Simulation summary

[RPBE] diffusion of the pair of substitutional C and a vacancy on N sites along the (10-12) twin boundary in WC-type TaN (remark: not checked against measurements): ΔE_seg (reference: same defect in bulk TaN, negative = segregation favored) = -1.49 eV